Within rev-vdW-DF2, the reaction Rh(acac)3* + H* → Rh(acac)2* + Hacac* on Rh(111) precovered with 5.1 H per nm² (1.57 nm² cell, Hacac: acetylacetone (enol), acac: acetylacetonate) (remark: the barrier may be too low, as DFT didn't follow the whole path; DFT didn't follow the whole path) is found to have a Rh–O distance in the transition state, breaking bond of 2.28 Å, a forming O-H bond distance at the TS of 0.98 Å, a ν$_{imag}$ of the transition state (magnitude, slab frozen) of 128 cm-1, a net Bader charge of the adsorbate at the transition state of -0.54 e and a zero-point vibrational energy correction to the forward reaction barrier of 0.07 eV.